Calculated properties

- Ca2B2SiO7 (P-421m), -1% uniaxial strain along [100]: GGA-PBEsol energy relative to the unstrained structure 0.826 meV/atom, σ (uniaxial, tension positive) -2.556 GPa
- Na2MgH4 (#139): PBEsol+SOC (remark: doubtful) effective mass of electrons 0.57 m_e
- KLaSiSe2S2 (P21): mBJ directionally averaged hole effective mass (harmonic mean) 1.861 m_e
- Ga2Al6N4Sb3As (#8): r2SCAN meta-GGA (remark: doubtful: it includes the strain energy of another functional's geometry) formation enthalpy -0.43 eV atom⁻¹
- UIrPb2 (#71): PET-OMat-S (machine-learned potential) softest optical mode frequency at q = 0 (negative if unstable) -26.85 cm^-1
- LaRuC2 (P41): GGA-PBEsol near-Fermi-level density of states (DOS, window half-width ≈ 0.4 eV) 0.530 states/eV per atom
- CoNiAl (I4mm): DFT-LDA orbital magnetic moment of the most magnetic element 0.028 μ_B
- Pd8TeS (#81), +3% shear strain between [110] and [001]: HSE06 hybrid DFT near-Fermi-level density of states (DOS, window half-width ≈ 0.2 eV) 0.340 states/eV per atom, energy relative to the unstrained structure 1.767 meV/atom, τ 1.167 GPa